Simulation summary

Nb_Al in alpha-alumina (space group R-3c, No. 167) (charge 0, spin 1, about C3 symmetry, nucleus: Al with 6 O at 1.84 to 1.98 Å, 3.57 Å from the atom with the most spin, mean of 3 alike) was studied in HSE06 (remark: the isotropic part lacks core polarization), where its ²⁷Al Fermi contact coupling A_iso equals 7.93 MHz and its ²⁷Al anisotropic hyperfine constant b (A∥ = a + 2b) equals 0.69 MHz. The Ge_Al–Ca_Al pair in AlN (aluminum nitride) (charge +1, spin 1/2, about C1 symmetry, nucleus: Al with 4 N at 1.86 to 1.90 Å, 1.9 Å from the atom with the most spin, the lower in isotropic coupling's size of 2 such) was studied in DD-PBE0 on HSE06 geometries (remark: the isotropic part lacks core polarization), where its ²⁷Al Fermi contact coupling A_iso equals -27.3 MHz and its ²⁷Al anisotropic hyperfine constant b (A∥ = a + 2b) equals 0.81 MHz.